Simulation summary

GaAlTe3 (space group No. 9) was studied in DFT-HSE06, where its net magnetic moment equals 0.0 μB per atom.